First-principles data

| Formula | Case | Functional | Remark | Result |
|---|---|---|---|---|
| clean p(2×2)-reconstructed Si0.5Ge0.5(100) surface with asymmetric dimers | C atom (bonded to H and 2 O) of intact adsorbed HCOOH, coverage 0.82 per nm² | r2SCAN on r2SCAN+rVV10 geometries | one random arrangement of the alloy; less sure, as electrons probably drifted into a level that the hole pulls down | Bader charge of C (with the core hole, counting its charge) 0.40 e; adsorbate's gain of Bader electrons with the core hole (which overstates the charge transfer) 0.87 |
| beta-Ga2O3 (010) (clean surface) | C atom (bonded to 3 H and Si; C-Si 1.85 Å) of intact adsorbed SiMe2(NMe2)2, coverage 0.73 per nm² | r2SCAN on r2SCAN+rVV10 geometries | the surface is metastable, as it has a lower form; at best metastable, as a reacted form is lower | Bader charge of C (ground state) -0.79 e; Bader charge of C (with the core hole, counting its charge) -1.42 e; adsorbate's gain of Bader electrons with the core hole (which overstates the charge transfer) 0.12 |